We ran r²SCAN+rVV10 on the (110) surface of tetragonal TlInSe2 (space group I4/mcm) and found that its ionization potential is 4.64 eV. When Ni$_2$O$_3$(0001) surface (space group R$\bar{3}$c) is calculated with r²SCAN, the ionization potential is 5.39 eV. When Sr$_4$Cu$_2$O$_7$(100) surface (space group P2$_1$/c) is calculated with r²SCAN, the ionization potential is 3.52 eV. We ran r²SCAN+rVV10 on Mg$_2$ZnTe$_3$(010) surface (space group Cc) and found that its ionization potential is 5.95 eV. We ran r²SCAN+rVV10 on CuTe$_2$I(001) surface (space group P2$_1$/c) and found that its ionization potential is 5.37 eV. We ran r²SCAN on Y$_3$CuO$_6$(1$\bar{1}$0) surface (space group P$\bar{1}$) and found that its ionization potential is 6.10 eV. We ran r²SCAN on the (10-2) surface of Cs2SeS (space group P21/c) and found that its ionization potential is 3.28 eV. When La$_2$NiO$_4$(113) surface (space group P4$_2$/ncm) is calculated with r²SCAN, the ionization potential is 4.15 eV. When tetragonal CaWO$_4$(001) surface is calculated with r²SCAN, the ionization potential is 7.88 eV. When orthorhombic ZnGeN$_2$(010) surface (space group Pna2$_1$) is calculated with r²SCAN, the ionization potential is 6.14 eV. We ran r²SCAN+rVV10 on AgIn$_5$Te$_8$(001) surface (space group P$\bar{4}$2m) and found that its ionization potential is 5.13 eV. We ran r²SCAN on CdIn$_2$GeN$_4$(110) surface (space group Pmn2$_1$) and found that its ionization potential is 5.26 eV.